Relaxed structures from a DFT study of Si on Ge's site at the perfect screw dislocation in Ge (Fd-3m)

They can include metastable forms and reference structures, such as a clean host or a free molecule. Learned potentials proposed many of the starting structures, and made any amorphous part.

The defect in the dipole's cell (Ge575Si), relaxed in r2SCAN:
576
Lattice="21.2816 -19.7002 2.0054 20.7081 19.7002 -2.014 0 0 16.0607" pbc="T T T"
Ge 30.176 10.25 -1.004
Ge 27.84 9.48 -0.774
Ge 13.867 6.904 -0.659
Ge 13.87 9.363 -0.723
Ge 25.523 6.195 -0.561
Ge 16.188 10.207 -0.582
Ge 23.176 10.286 -0.566
Ge 25.488 13.59 -0.606
Ge 18.554 6.138 -0.488
Ge 20.869 6.983 -0.477
Ge 20.858 9.443 -0.522
Ge 16.187 12.668 -0.548
Ge 23.167 12.748 -0.514
Ge 18.502 13.509 -0.471
Ge 18.587 3.681 -0.342
Ge 18.477 15.967 -0.334
Ge 20.783 16.823 -0.312
Ge 20.718 19.279 -0.055
Ge 14.191 -0.475 0.049
Ge 16.449 0.377 -0.033
Ge 40.813 0.405 0.004
Ge 5.838 0.472 0.085
Ge 30.068 0.55 0.289
Ge 25.751 -3.664 0.411
Ge 14.117 -2.939 0.373
Ge 5.714 2.92 0.374
Ge 36.074 3.624 0.399
Ge 33.759 2.757 0.523
Ge 28.069 -2.816 0.557
Ge 8.047 3.671 0.629
Ge 11.828 -6.297 0.747
Ge 11.837 -3.877 0.668
Ge 8.046 6.15 0.733
Ge 30.462 -6.97 0.871
Ge 31.351 6.97 0.878
Ge 10.357 9.421 1.012
Ge 31.362 9.431 0.952
Ge 9.474 -6.988 1.083
Ge 10.36 6.953 1.091
Ge 32.776 -6.168 1.23
Ge 28.997 6.278 1.215
Ge 12.695 10.194 1.238
Ge 32.775 -3.688 1.333
Ge 28.987 3.858 1.294
Ge 26.678 10.289 1.286
Ge 26.675 12.758 1.347
Ge 7.064 -2.775 1.439
Ge 12.754 2.798 1.405
Ge 15.051 6.107 1.398
Ge 17.362 9.402 1.442
Ge 24.351 9.472 1.423
Ge 15.013 13.484 1.448
Ge 22.042 6.168 1.538
Ge 17.371 6.943 1.493
Ge 24.358 7.012 1.457
Ge 19.679 10.244 1.485
Ge 19.669 12.703 1.53
Ge 21.982 13.547 1.519
Ge 4.75 -3.641 1.563
Ge 35.108 -2.938 1.589
Ge 26.708 2.92 1.588
Ge 15.072 3.645 1.55
Ge 10.755 -0.568 1.673
Ge 19.761 2.857 1.702
Ge 22.067 3.708 1.678
Ge 21.95 16.004 1.664
Ge 34.985 -0.489 1.878
Ge 26.633 0.456 1.913
Ge 17.542 -0.456 2.037
Ge 24.375 -0.398 1.994
Ge 2.291 0.443 1.99
Ge 12.972 0.37 1.964
Ge 19.842 0.403 1.983
Ge 37.303 0.375 1.985
Ge 6.974 -0.34 2.116
Ge 20.04 -16.84 2.275
Ge 22.346 -15.983 2.297
Ge 22.236 -3.7 2.304
Ge 17.597 -2.914 2.28
Ge 24.541 -2.844 2.348
Ge 22.321 -13.525 2.433
Ge 19.955 -7.002 2.44
Ge 22.269 -6.157 2.45
Ge 15.288 -3.757 2.384
Ge 37.257 2.824 2.355
Ge 4.544 3.741 2.388
Ge 17.657 -12.766 2.476
Ge 24.635 -12.685 2.511
Ge 17.649 -10.305 2.528
Ge 24.633 -10.224 2.544
Ge 19.967 -9.462 2.488
Ge 15.302 -6.214 2.523
Ge 15.336 -13.608 2.568
Ge 26.955 -6.922 2.621
Ge 10.626 -2.894 2.614
Ge 12.99 -9.498 2.737
Ge 26.95 -9.38 2.686
Ge 12.99 -7.047 2.741
Ge 29.31 -3.653 2.694
Ge 32.548 3.64 2.661
Ge 29.293 -6.127 2.815
Ge 9.201 3.007 2.763
Ge 32.546 6.109 2.803
Ge 30.098 0.594 2.93
Ge 9.104 0.597 3.048
Ge 30.176 10.265 3.017
Ge 33.981 -7.053 3.236
Ge 8.3 -6.131 3.163
Ge 30.196 3.003 3.215
Ge 11.549 6.115 3.171
Ge 8.316 -3.656 3.283
Ge 11.553 3.643 3.315
Ge 27.845 7.019 3.287
Ge 13.864 9.399 3.299
Ge 27.845 9.479 3.273
Ge 31.621 -2.892 3.362
Ge 13.873 6.933 3.364
Ge 16.189 10.215 3.434
Ge 23.173 10.278 3.447
Ge 25.484 13.578 3.396
Ge 18.547 6.131 3.525
Ge 25.523 6.201 3.462
Ge 20.863 6.976 3.533
Ge 20.854 9.436 3.49
Ge 16.181 12.674 3.467
Ge 23.165 12.738 3.497
Ge 18.496 13.517 3.546
Ge 36.282 -3.757 3.593
Ge 3.545 -2.837 3.632
Ge 16.264 2.818 3.618
Ge 25.541 3.743 3.591
Ge 38.59 -2.911 3.696
Ge 23.236 2.893 3.708
Ge 18.576 3.671 3.669
Ge 18.471 15.977 3.685
Ge 20.776 16.827 3.709
Ge 38.536 -0.453 3.937
Ge 27.969 -0.343 3.864
Ge 3.379 -0.392 3.985
Ge 21.004 -0.422 4.022
Ge 16.31 0.371 3.988
Ge 23.287 0.438 3.991
Ge 33.967 0.371 4.013
Ge 40.837 0.404 3.99
Ge 20.695 19.281 3.989
Ge 13.99 -0.49 4.099
Ge 5.638 0.459 4.067
Ge 23.52 -16.803 4.279
Ge 18.862 -16.027 4.318
Ge 18.766 -3.737 4.306
Ge 21.07 -2.878 4.279
Ge 31.751 -0.568 4.304
Ge 18.793 -6.197 4.445
Ge 25.742 -3.642 4.422
Ge 14.113 -2.939 4.388
Ge 5.713 2.922 4.391
Ge 36.068 3.645 4.428
Ge 18.834 -13.566 4.463
Ge 25.807 -13.502 4.521
Ge 21.151 -12.72 4.452
Ge 21.141 -10.26 4.503
Ge 23.459 -9.418 4.536
Ge 16.477 -7.031 4.519
Ge 23.452 -6.955 4.484
Ge 28.058 -2.778 4.541
Ge 14.167 -12.788 4.625
Ge 16.488 -9.49 4.556
Ge 25.772 -6.109 4.581
Ge 11.78 -3.689 4.644
Ge 33.749 2.799 4.573
Ge 28.128 -12.687 4.696
Ge 14.17 -10.332 4.695
Ge 28.124 -10.229 4.712
Ge 11.782 -6.168 4.748
Ge 7.992 3.859 4.685
Ge 8.001 6.279 4.764
Ge 30.465 -6.985 4.893
Ge 31.357 6.95 4.882
Ge 30.454 -9.447 4.967
Ge 10.363 9.429 5.027
Ge 31.357 9.417 4.96
Ge 9.467 -6.968 5.11
Ge 10.356 6.968 5.1
Ge 32.821 -6.297 5.229
Ge 29.042 6.149 5.244
Ge 32.831 -3.876 5.308
Ge 29.043 3.67 5.348
Ge 12.692 10.212 5.283
Ge 26.659 10.315 5.299
Ge 7.075 -2.817 5.42
Ge 15.05 6.091 5.411
Ge 24.344 9.472 5.44
Ge 26.658 12.771 5.367
Ge 12.764 2.76 5.452
Ge 17.37 6.937 5.509
Ge 24.348 7.012 5.474
Ge 17.363 9.4 5.456
Ge 19.682 10.242 5.498
Ge 19.673 12.703 5.541
Ge 15.015 13.485 5.472
Ge 21.99 13.55 5.531
Ge 4.756 -3.662 5.564
Ge 35.111 -2.938 5.602
Ge 26.71 2.92 5.604
Ge 15.081 3.623 5.57
Ge 22.033 6.172 5.552
Ge 9.072 0.55 5.689
Ge 19.753 2.859 5.713
Ge 22.059 3.714 5.689
Ge 21.961 16.011 5.674
Ge 35.188 -0.474 5.926
Ge 26.832 0.471 5.893
Ge 17.535 -0.457 6.001
Ge 6.857 -0.388 5.98
Ge 24.513 -0.39 6.003
Ge 19.818 0.403 5.97
Ge 37.446 0.38 6.008
Ge 12.854 0.325 6.128
Ge 2.287 0.438 6.056
Ge 20.047 -16.842 6.285
Ge 22.35 -15.986 6.312
Ge 22.246 -3.69 6.323
Ge 17.587 -2.912 6.284
Ge 15.282 -3.761 6.401
Ge 24.558 -2.837 6.374
Ge 37.282 2.826 6.36
Ge 4.541 3.741 6.401
Ge 22.324 -13.523 6.453
Ge 17.658 -12.755 6.496
Ge 24.641 -12.69 6.525
Ge 19.989 -9.468 6.536
Ge 19.963 -7.004 6.465
Ge 15.301 -6.219 6.53
Ge 22.275 -6.15 6.468
Ge 15.34 -13.595 6.596
Ge 17.661 -10.296 6.551
Ge 24.623 -10.232 6.564
Ge 26.948 -6.952 6.628
Ge 9.202 2.874 6.63
Ge 12.98 -9.498 6.719
Ge 26.951 -9.417 6.697
Ge 12.979 -7.037 6.705
Ge 29.269 -3.662 6.678
Ge 32.507 3.637 6.709
Ge 29.272 -6.133 6.822
Ge 10.627 -3.021 6.777
Ge 32.524 6.112 6.829
Ge 31.72 -0.615 6.945
Ge 30.173 10.251 7.026
Ge 10.726 -0.612 7.062
Ge 8.279 -6.127 7.188
Ge 31.622 -3.025 7.23
Ge 11.529 6.109 7.178
Ge 33.975 -7.031 7.303
Ge 8.276 -3.657 7.331
Ge 11.513 3.635 7.298
Ge 27.835 7.029 7.251
Ge 13.871 9.363 7.307
Ge 27.839 9.48 7.257
Ge 30.197 2.874 7.378
Ge 13.868 6.904 7.372
Ge 16.189 10.207 7.448
Ge 25.488 13.59 7.424
Ge 18.554 6.139 7.543
Ge 25.522 6.195 7.469
Ge 20.858 9.443 7.508
Ge 23.176 10.286 7.464
Ge 16.187 12.668 7.482
Ge 23.167 12.748 7.516
Ge 36.279 -3.758 7.605
Ge 3.567 -2.84 7.637
Ge 16.282 2.826 7.644
Ge 25.535 3.737 7.609
Ge 20.869 6.983 7.553
Ge 18.502 13.509 7.559
Ge 38.583 -2.909 7.722
Ge 23.228 2.892 7.714
Ge 18.587 3.681 7.689
Ge 18.477 15.967 7.696
Ge 20.783 16.823 7.718
Ge 33.849 0.323 7.877
Ge 38.532 -0.455 8.005
Ge 3.52 -0.391 8.007
Ge 20.98 -0.422 8.01
Ge 27.85 -0.391 8.029
Ge 16.448 0.379 7.998
Ge 23.281 0.435 7.956
Ge 40.813 0.406 8.034
Ge 20.718 19.279 7.975
Ge 14.19 -0.475 8.08
Ge 5.838 0.472 8.115
Ge 23.515 -16.804 8.303
Ge 18.879 -16.014 8.329
Ge 18.756 -3.727 8.314
Ge 21.061 -2.876 8.29
Ge 30.067 0.548 8.319
Ge 25.747 -3.669 8.441
Ge 14.116 -2.939 8.404
Ge 5.715 2.921 8.404
Ge 36.074 3.624 8.429
Ge 18.847 -13.554 8.473
Ge 25.809 -13.501 8.545
Ge 21.154 -12.678 8.463
Si 21.143 -10.262 8.507
Ge 23.42 -9.435 8.549
Ge 16.467 -7.031 8.535
Ge 23.444 -6.971 8.499
Ge 18.782 -6.187 8.454
Ge 14.149 -12.776 8.644
Ge 16.474 -9.491 8.569
Ge 25.765 -6.133 8.593
Ge 28.066 -2.82 8.587
Ge 33.759 2.757 8.553
Ge 14.147 -10.307 8.706
Ge 11.836 -3.876 8.698
Ge 8.048 3.671 8.66
Ge 28.122 -12.665 8.762
Ge 28.124 -10.212 8.755
Ge 11.827 -6.296 8.777
Ge 8.046 6.15 8.763
Ge 30.461 -6.971 8.901
Ge 31.351 6.97 8.908
Ge 30.461 -9.438 8.982
Ge 10.359 9.42 9.041
Ge 31.36 9.431 8.982
Ge 9.473 -6.988 9.114
Ge 10.36 6.953 9.121
Ge 28.997 6.278 9.245
Ge 32.776 -6.168 9.26
Ge 28.987 3.858 9.324
Ge 12.696 10.194 9.267
Ge 26.678 10.289 9.317
Ge 32.775 -3.688 9.363
Ge 12.754 2.799 9.435
Ge 15.051 6.108 9.429
Ge 26.675 12.758 9.378
Ge 7.064 -2.775 9.469
Ge 17.371 6.943 9.523
Ge 24.357 7.012 9.488
Ge 17.362 9.402 9.473
Ge 24.35 9.472 9.454
Ge 19.68 10.244 9.516
Ge 15.013 13.484 9.478
Ge 21.983 13.547 9.55
Ge 4.749 -3.641 9.593
Ge 35.108 -2.938 9.619
Ge 26.707 2.92 9.619
Ge 15.072 3.645 9.581
Ge 22.042 6.168 9.568
Ge 19.669 12.703 9.561
Ge 10.755 -0.568 9.704
Ge 19.761 2.857 9.732
Ge 22.067 3.708 9.708
Ge 21.95 16.004 9.694
Ge 34.985 -0.489 9.908
Ge 26.632 0.456 9.943
Ge 24.374 -0.398 10.024
Ge 2.291 0.443 10.017
Ge 12.971 0.37 9.994
Ge 19.842 0.403 10.013
Ge 37.303 0.375 10.016
Ge 17.541 -0.454 10.067
Ge 6.974 -0.34 10.146
Ge 20.041 -16.839 10.305
Ge 22.344 -15.977 10.324
Ge 22.235 -3.7 10.334
Ge 17.595 -2.912 10.308
Ge 15.288 -3.756 10.413
Ge 24.54 -2.845 10.378
Ge 37.257 2.823 10.386
Ge 4.544 3.741 10.418
Ge 22.317 -13.516 10.458
Ge 17.657 -12.765 10.505
Ge 24.634 -12.685 10.541
Ge 19.986 -9.475 10.481
Ge 19.958 -7.01 10.465
Ge 22.268 -6.157 10.479
Ge 15.336 -13.608 10.598
Ge 17.659 -10.305 10.552
Ge 24.622 -10.225 10.569
Ge 15.301 -6.213 10.553
Ge 10.625 -2.893 10.644
Ge 26.942 -9.381 10.711
Ge 26.953 -6.923 10.65
Ge 29.309 -3.654 10.724
Ge 32.547 3.639 10.691
Ge 12.986 -9.498 10.765
Ge 12.989 -7.047 10.771
Ge 29.291 -6.127 10.844
Ge 9.201 3.007 10.794
Ge 32.546 6.109 10.833
Ge 30.097 0.594 10.96
Ge 30.176 10.265 11.048
Ge 9.103 0.597 11.078
Ge 8.299 -6.13 11.193
Ge 30.196 3.003 11.245
Ge 11.549 6.115 11.201
Ge 33.981 -7.053 11.266
Ge 8.315 -3.656 11.313
Ge 11.553 3.643 11.345
Ge 27.845 7.019 11.317
Ge 13.864 9.399 11.33
Ge 27.845 9.479 11.303
Ge 31.62 -2.892 11.392
Ge 13.873 6.933 11.395
Ge 25.483 13.578 11.426
Ge 25.523 6.201 11.493
Ge 20.854 9.436 11.521
Ge 16.19 10.215 11.464
Ge 23.173 10.278 11.477
Ge 16.181 12.674 11.498
Ge 23.165 12.738 11.528
Ge 36.282 -3.758 11.623
Ge 16.264 2.818 11.648
Ge 25.541 3.743 11.621
Ge 18.547 6.131 11.555
Ge 20.863 6.977 11.564
Ge 18.496 13.517 11.576
Ge 38.589 -2.912 11.726
Ge 3.544 -2.835 11.662
Ge 23.236 2.893 11.738
Ge 18.576 3.671 11.7
Ge 18.47 15.977 11.716
Ge 20.776 16.827 11.739
Ge 27.968 -0.343 11.895
Ge 38.536 -0.454 11.967
Ge 3.378 -0.39 12.014
Ge 16.31 0.371 12.019
Ge 23.287 0.438 12.021
Ge 33.966 0.37 12.044
Ge 40.837 0.402 12.02
Ge 20.694 19.281 12.019
Ge 13.99 -0.49 12.129
Ge 21.004 -0.422 12.052
Ge 5.637 0.459 12.097
Ge 23.52 -16.802 12.304
Ge 18.862 -16.027 12.349
Ge 18.766 -3.737 12.331
Ge 21.07 -2.878 12.309
Ge 31.751 -0.568 12.334
Ge 14.113 -2.939 12.418
Ge 5.712 2.923 12.421
Ge 18.834 -13.567 12.491
Ge 21.151 -12.721 12.482
Ge 21.141 -10.26 12.516
Ge 16.476 -7.031 12.547
Ge 23.452 -6.956 12.513
Ge 18.792 -6.197 12.467
Ge 25.742 -3.642 12.453
Ge 36.067 3.644 12.459
Ge 25.807 -13.502 12.551
Ge 16.488 -9.49 12.578
Ge 23.459 -9.418 12.566
Ge 25.772 -6.109 12.611
Ge 28.058 -2.778 12.571
Ge 33.748 2.799 12.603
Ge 14.167 -12.789 12.655
Ge 28.128 -12.687 12.725
Ge 14.17 -10.333 12.719
Ge 28.123 -10.229 12.737
Ge 11.78 -3.689 12.674
Ge 7.991 3.86 12.716
Ge 11.782 -6.168 12.779
Ge 8.001 6.28 12.793
Ge 30.465 -6.986 12.922
Ge 31.358 6.95 12.912
Ge 30.454 -9.447 12.994
Ge 31.36 9.417 12.99
Ge 9.467 -6.968 13.14
Ge 10.356 6.968 13.13
Ge 10.362 9.429 13.056
Ge 32.82 -6.297 13.259
Ge 32.831 -3.877 13.337
Ge 29.043 6.15 13.274
Ge 12.692 10.212 13.313
Ge 26.66 10.315 13.33
Ge 29.044 3.67 13.378
Ge 15.05 6.091 13.442
Ge 26.658 12.771 13.397
Ge 7.075 -2.817 13.451
Ge 12.764 2.76 13.483
Ge 17.37 6.937 13.539
Ge 24.348 7.012 13.504
Ge 17.362 9.399 13.487
Ge 24.345 9.472 13.471
Ge 19.682 10.242 13.529
Ge 15.015 13.485 13.502
Ge 4.755 -3.661 13.594
Ge 35.11 -2.94 13.632
Ge 26.711 2.92 13.635
Ge 15.081 3.623 13.601
Ge 22.034 6.172 13.582
Ge 19.673 12.703 13.571
Ge 21.99 13.55 13.561
Ge 9.072 0.55 13.719
Ge 19.753 2.858 13.743
Ge 22.059 3.713 13.719
Ge 21.961 16.011 13.705
Ge 26.833 0.472 13.924
Ge 17.536 -0.46 14.031
Ge 35.186 -0.477 13.957
Ge 6.856 -0.388 14.01
Ge 24.513 -0.39 14.034
Ge 19.818 0.402 14
Ge 37.444 0.375 14.038
Ge 2.287 0.437 14.087
Ge 12.855 0.325 14.158
Ge 20.047 -16.844 14.314
Ge 22.352 -15.993 14.338
Ge 17.588 -2.915 14.312
Ge 15.283 -3.762 14.431
Ge 22.247 -3.689 14.353
Ge 24.559 -2.836 14.405
Ge 37.278 2.82 14.391
Ge 4.541 3.74 14.431
Ge 22.327 -13.534 14.477
Ge 17.659 -12.756 14.525
Ge 19.97 -9.454 14.528
Ge 19.961 -6.996 14.489
Ge 22.277 -6.149 14.497
Ge 15.34 -13.595 14.626
Ge 24.642 -12.691 14.556
Ge 17.652 -10.296 14.575
Ge 24.632 -10.233 14.589
Ge 15.302 -6.22 14.559
Ge 12.983 -9.498 14.747
Ge 26.957 -9.417 14.723
Ge 12.98 -7.038 14.735
Ge 26.949 -6.951 14.658
Ge 29.27 -3.661 14.708
Ge 9.202 2.874 14.661
Ge 32.508 3.638 14.74
Ge 10.628 -3.022 14.808
Ge 29.273 -6.132 14.852
Ge 32.525 6.113 14.859
Ge 31.719 -0.615 14.975
Ge 10.726 -0.612 15.093
Ge 8.279 -6.127 15.219
Ge 11.529 6.109 15.208
Ge 33.975 -7.031 15.333
Ge 31.622 -3.025 15.26
Ge 11.512 3.635 15.329
Ge 27.836 7.029 15.281
Ge 8.276 -3.657 15.362
Ge 30.198 2.875 15.409
Ge 36.278 -3.758 15.636
Ge 25.536 3.737 15.639
Ge 3.566 -2.84 15.668
Ge 16.282 2.824 15.675
Ge 23.228 2.892 15.744
Ge 38.583 -2.91 15.752
Ge 33.849 0.322 15.908
Ge 38.531 -0.456 16.035
Ge 3.519 -0.39 16.039
Ge 20.981 -0.422 16.04
Ge 23.282 0.435 15.986
Ge 27.851 -0.388 16.059
Ge 23.515 -16.805 16.333
Ge 18.756 -3.728 16.345
Ge 21.062 -2.876 16.32
Ge 18.874 -16.022 16.359
Ge 18.841 -13.564 16.503
Ge 21.154 -12.72 16.493
Ge 21.144 -10.262 16.538
Ge 23.451 -6.961 16.53
Ge 18.782 -6.188 16.485
Ge 25.81 -13.501 16.576
Ge 16.475 -9.49 16.599
Ge 23.46 -9.42 16.58
Ge 16.467 -7.031 16.565
Ge 25.771 -6.125 16.624
Ge 14.149 -12.776 16.675
Ge 14.148 -10.307 16.736
Ge 28.123 -12.665 16.793
Ge 28.125 -10.211 16.786
Ge 30.462 -9.438 17.012
